compound & space group & theory & net spin moment [μB per atom] \\
\hline
NbBS & P63/mmc & r2SCAN+rVV10 & 0.0 \\
SbBrCl8 & C2, no. 5 & r2SCAN+D4 & 0.0 \\
La2HfN3Cl & P4/nmm, no. 129 & PBE & 0.0 \\
Tl2Cu5O8 & Immm & r2SCAN & 0.0 \\
TiFe6Ga6 & Immm, no. 71 & r2SCAN & 1.1 \\
Ta5Al3C & P63/mcm, no. 193 & r2SCAN & 0.0 \\
CsCl2 & P42/nmc, no. 137 & r2SCAN & 0.0 \\
SrVReO6 & P4/nmm & r2SCAN+U & 0.0 \\
EuMg2N2 & P-3m1 & PBE & 1.4 \\
Mn2CoPdN & P4/mmm & r2SCAN & 1.9 \\
Rh2O3 & P3m1, no. 156 & r2SCAN & 0.0 \\
Al2SnTe4 & C2/c, no. 15 & r2SCAN & 0.0 \\
NaBa2BrF4 & P4/mmm & PBE & 0.0 \\
LuFe2Co3 & P6/mmm, no. 191 & PBE & 1.5 \\
Ba2PtTiSe6 & P-3m1, no. 164 & r2SCAN+rVV10 & 0.0 \\
orthorhombic perovskite SrZrO3 & Pnma, no. 62 & r2SCAN & 0.0 \\